B1WC run on Cu4P3S4 in P-1, biaxially strained by -0.8% in the (001) plane finished: calculated smallest direct gap = 2.253 eV
DFT-PBEsol run on MoSi2Ta3 in Fmm2 finished: density of states within about 0.2 eV of the Fermi level = 0.790 states/eV per atom
PBEsol+DMFT run on CoGd6Te2 in P-62m, ε_[0001] = -2%, uniaxial finished: largest lasting moment of a d shell in the paramagnet = 0.150 μB, largest instantaneous moment of a d shell = 1.456 μB, mass enhancement of the quasiparticles = 1.052
MACE-MPA-0 (machine-learned potential) run on Nb10W in C2/m finished: formation energy = -0.01 eV per atom